Computed values

At the r2SCAN meta-GGA level, K3Ta3O6(BO3)2 in P-62m (at 300 K) shows a median speed (heat carriers along the worst direction) of 2.2 km/s and a median lifetime (heat carriers along the worst direction) of 2.5 ps. According to r2SCAN meta-GGA, post-perovskite calcium stannate (at T = 600 K) has a median speed (heat carriers along the worst direction) of 2.5 km/s and a median lifetime (heat carriers along the worst direction) of 4.3 ps. At the r2SCAN+U level, BaNiTeO6 in P312 (at 600 K) shows a median speed (heat carriers along the worst direction) of 2.1 km/s and a median lifetime (heat carriers along the worst direction) of 8.0 ps. At the r2SCAN+rVV10 level, Bi1 Sb3 Se6 in P2<sub>1</sub>/m, No. 11 (at T = 300 K) shows a median speed (heat carriers along the worst direction) of 0.53 km/s and a median lifetime (heat carriers along the worst direction) of 3.1 ps.